Computed values

When the C vacancy near the interface of a SiO2 layer on 4H-SiC(1-100) (in 4H-SiC, d = 2.1 Å from interface 2, site CN = 4 (Si)) is calculated with HISS (remark: one site in one model; the same calculation in HSE06 missed its lab check), the effective correlation energy U (charge -1) is 0.29 eV.
We ran TASK on interstitial O near the interface of amorphous SiO2 on amorphous InGaZnO4 (3.7 Å into the amorphous InGaZnO4 from interface 1, bonded to 1 O at charge +2, bonded to 2 Ga + 1 In at charge -2) (remark: one site in one model; includes a wider rearrangement of the stack; the defect moves or rebonds away from this site; not converged with the cell's size; its depth differs with its charge; the same calculation in HSE06 missed its lab check) and found that its effective correlation energy U (charge +1) is -1.56 eV and its effective correlation energy U (charge -1) is -0.29 eV.
We ran HISS on vacant N site near the boundary between Al2SiO5 and GaN(0001) (0.8-Å depth in GaN relative to interface 2, (000-1) (N-polar) GaN face adjoining Al2SiO5, bonded to 3 Ga plus 1 Si atoms) (remark: one site in one model; includes a wider rearrangement of the stack; the same calculation in HSE06 missed its lab check) and found that its effective correlation energy U (charge +2) is -0.09 eV, its effective correlation energy U (charge +1) is 2.79 eV, its effective correlation energy U (charge 0) is 0.24 eV and its effective correlation energy U (charge -1) is 0.55 eV.